DFT results

[DFT-HSE06] WMo6 (I4/mmm), Nb atom occupying a Mo lattice site (Nb_Mo) (site 3 of 3), 3.33% Nb-doped: density of states N(E) averaged over approximately E_F ± 0.4 eV = 0.428 states/eV per atom
[DFT-PBEsol] Pt4Pd5Zn4, film with its surfaces parallel to the (110) planes, slab thickness of about 14 Å, indexed in the ordered cell, Pt atoms nearest the surface replaced with Ni: net magnetic moment μ = 0.05 μB/atom
[DFT-r2SCAN] SrGeSe3 (C2/m): formation energy from the elements = -1.08 eV/atom
[DFT-HSE06] V2MoO6 (P42/mnm), (100) surface, 9.3 Å film (remark: doubtful): theoretical bandgap energy = 0.66 eV
[r²SCAN+rVV10] CaMnF6 (C2/m) (remark: doubtful: it relaxed to a cell whose proportions differ from the given one's by over 8%): average volume per atom = 14.4 Å³ per atom
[DFT-HSE06] Ba2Pd4As3Bi (C222), Ag atom occupying a Pd lattice site (Ag_Pd) (site 2 of 3), 1 in every 12 substituted: density of states N(E) averaged over approximately E_F ± 0.4 eV = 0.411 states/eV per atom
[DFT-HSE06] Ti2VC (P63/mmc): theoretical bandgap energy = 0.00 eV
[DFT-r2SCAN] Ir3Co4Pt (P4mm), Zn substituting for Ir (site 2 of 3), 16.7% Zn (remark: doubtful: it relaxed to a cell whose proportions differ from the given one's by over 8%): density of states N(E) averaged over approximately E_F ± 0.4 eV = 1.033 states/eV per atom, spin polarization near the Fermi level = -34.40 %, total spin moment per cell = 19.59 μB, largest atomic spin magnetic moment = 2.095 μB
[PET-OMAD-S (machine-learned potential)] La3MoW2N6 (C2/m): formation energy from the elements = -0.95 eV/atom
[HSE12s] (101) Ca4La2As3O2 surface (I4/mmm), film thickness 13.3 Å: density of states N(E) averaged over approximately E_F ± 0.2 eV = 0.290 states/eV per atom
[r²SCAN+SOC] (100) BaAg2SnS2Se2 surface (C2), film thickness 12.3 Å: VBM depth below vacuum = 5.08 eV
[DFT-PBEsol] Fr2NaTlF6 (Fm-3m): theoretical largest gap near E_F = 3.622 eV, theoretical gap between the highest occupied and lowest unoccupied levels = 3.622 eV
[HISS] K3NbSe2Te2 (Fmm2), (110) surface, 12.1 Å film: EA = 3.44 eV
[AM05] (10-10) Sc4CoPd2Zn surface (R-3m), film thickness 5.3 Å (remark: doubtful: it includes the strain energy of another functional's geometry): specific surface energy = 1.68 J/m^2
[TM] CsO4Br (I41/amd), neutral vacancy on the O sublattice (V_O), supercell of 24 atoms: theoretical largest gap near E_F = 3.028 eV, theoretical gap between the highest occupied and lowest unoccupied levels = 3.028 eV
[HSE06+D3(BJ)] Pt2S3Se (Pm): theoretical largest gap near E_F = 0.846 eV, theoretical gap between the highest occupied and lowest unoccupied levels = 0.846 eV
[r²SCAN+SOC] (010) LaAu6 surface (C2/c), film thickness 7.8 Å (remark: doubtful: it includes the strain energy of another functional's geometry): specific surface energy = 0.99 J/m^2
[rev-vdW-DF2] (10-11) Li2SrAg2P2 surface (R-3m), film thickness 11.0 Å: VBM depth below vacuum = 3.74 eV
[MACE-MPA-0 (machine-learned potential)] Cd6HgTe7 (R3m), neutral Te vacancy (site 3 of 7), 42-atom cell, from the pure elements: E_f = 2.52 eV
[DFT-HSE06] InAl4AsSb4 (R3m), (11-20) surface, 8.7 Å film: theoretical minimum direct band gap = 1.793 eV
[DFT-r2SCAN] (11-20) In2Al3P5 surface (R3m), film thickness 8.0 Å: theoretical bandgap energy = 1.64 eV
[DFT-r2SCAN] VFe2PdPt5 (Fmm2) (remark: doubtful): average volume per atom = 14.4 Å³ per atom
[DFT-PBEsol] MgCu2O3 (Pmmn), Ir substituting for Mg, 1 in 8: largest atomic spin magnetic moment = 0.242 μB
[r²SCAN+D3(BJ)] ZrMoWO8 (P3m1) (remark: doubtful: it relaxed to a cell whose proportions differ from the given one's by over 8%): average volume per atom = 15.8 Å³ per atom